4H-SiC [P63mc], Be on Si's site next to Sc on Si's site, 4H polytype, charge -1, on the Si site with 4 C at 1.88 to 1.89 Å
functional: r²SCAN
remark: such values missed their lab check; HSE06 may give another structure
initial-state chemical shift of the silicon 2p binding energy, referenced to the perfect lattice, for the atom with the higher value of 2 distinct kinds lying 2.7 Å from the centre of the defect: -0.24 eV
initial-state C 1s core-level binding energy shift relative to the pristine crystal for an atom 3.2 Å from the defect center: 0.73 eV
initial-state C 1s core-level binding energy shift relative to the pristine crystal for an atom 3.4 Å from the defect center: 0.28 eV
initial-state Si 2p core-level binding energy shift relative to the pristine crystal for an atom 3.5 Å from the defect center: -0.41 eV
initial-state C 1s core-level binding energy shift relative to the pristine crystal for an atom 3.5 Å from the defect center: -1.01 eV
initial-state Si 2p core-level binding energy shift relative to the pristine crystal for an atom 3.9 Å from the defect center: -0.53 eV